Simulation summary

## rhombohedral MnCe₃Cs₃S₈ [R3̄m, No. 166]
r2SCAN+rVV10 results
formation energy: -1.82 eV/atom